[SOGGA] In4P2BiSb (P3m1): elastic stiffness coefficient c44 = 14.88 GPa, ν (Hill average) = 0.324, longitudinal wave velocity of the polycrystalline aggregate = 3.617 km s⁻¹, polycrystalline transverse sound velocity = 1.846 km s⁻¹, θD^el = 197.9 K
[PET-OMat-S (machine-learned potential)] TiMoCAs (P-6m2): elastic stiffness coefficient c44 = 144.0 GPa, ν (Hill average) = 0.264, longitudinal wave velocity of the polycrystalline aggregate = 6.870 km s⁻¹, polycrystalline transverse sound velocity = 3.891 km s⁻¹, θD^el = 544.4 K
[MACE-MPA-0 (machine-learned potential)] ScAg2GaS4 (I-4): elastic stiffness coefficient c44 = 20.01 GPa, ν (Hill average) = 0.383, longitudinal wave velocity of the polycrystalline aggregate = 4.174 km s⁻¹, polycrystalline transverse sound velocity = 1.819 km s⁻¹, θD^el = 213.5 K
[PET-OMat-S (machine-learned potential)] NiCuPb2 (P-3m1): elastic stiffness coefficient c44 = 37.24 GPa, ν (Hill average) = 0.342, longitudinal wave velocity of the polycrystalline aggregate = 3.153 km s⁻¹, polycrystalline transverse sound velocity = 1.544 km s⁻¹, θD^el = 189.9 K
[DFT-PBEsol] ordered InP0.5As0.25Sb0.25 (P3m1): elastic stiffness coefficient c44 = 20.97 GPa, ν (Hill average) = 0.309, Vickers hardness predicted by an empirical model = 3.681 GPa, longitudinal wave velocity of the polycrystalline aggregate = 4.087 km s⁻¹, polycrystalline transverse sound velocity = 2.151 km s⁻¹, θD^el = 235.0 K
[PET-OMAD-S (machine-learned potential)] Mo3IrCuAl3 (P3m1): elastic stiffness coefficient c44 = 51.78 GPa, ν (Hill average) = 0.339, longitudinal wave velocity of the polycrystalline aggregate = 5.497 km s⁻¹, polycrystalline transverse sound velocity = 2.714 km s⁻¹, θD^el = 364.6 K
[MACE-MPA-0 (machine-learned potential)] W4Mo3 (R3m): elastic stiffness coefficient c44 = 151.2 GPa, ν (Hill average) = 0.323, longitudinal wave velocity of the polycrystalline aggregate = 5.867 km s⁻¹, polycrystalline transverse sound velocity = 2.998 km s⁻¹, θD^el = 397.9 K
[SevenNet-0 (machine-learned potential)] NiAu2Zn3 (P4/mmm): elastic stiffness coefficient c44 = 4.24 GPa, ν (Hill average) = 0.475, longitudinal wave velocity of the polycrystalline aggregate = 3.272 km s⁻¹, polycrystalline transverse sound velocity = 0.717 km s⁻¹, θD^el = 99.19 K